Computed values

Ni3Fe4Cu [Cmmm, No. 65] by WC (remark: doubtful: it includes the strain energy of another functional's geometry) -> enthalpy of mixing ΔH_mix from the Cmmm end members Ni3Cu5 and Ni3Fe5 -12.44 meV/atom